| Crystal | Space group | Case | Functional | Substitutional energy [eV] |
|---|---|---|---|---|
| tetragonal Ta2Si (ditantalum silicide) | I4/mcm, tetragonal | W_Si center, substitution level 1/8 | DFT-PBEsol | 3.29 |